First-principles data

Compound & Symmetry & System & Method & E$_{f}$ [eV] \\
\hline
BaCaZnTe3 & Cmcm & neutral Ba-on-Ca antisite, 36-atom cell, from the pure elements & HSE06 & 0.0 \\